| formula | system | theory | remark | nuclear quadrupole coupling constant C_Q of ⁷¹Ga [MHz] |
|---|---|---|---|---|
| a-InGaZnO4 at a low density of 5.24 g/cm³ | Ga atom (bonded to 4 O; 2.72 Å from the defect) at interstitial H (charge -1; as H on metal; nearest metals In at 1.7 Å, Ga at 2.7 Å, Zn at 3.0 Å, Zn at 3.3 Å and Ga at 3.5 Å) | LAK on r2SCAN geometries | such values missed their lab check; a learned potential made the glass; usually not the lowest form at this charge | 14.8 |